HfPtS4 (P2/m)
functional: PBE
hole mass (harmonic mean over directions): 0.574 m_e

Cd6S5Se (P-3m1, No. 164)
functional: PBEsol
bulk modulus: 82 GPa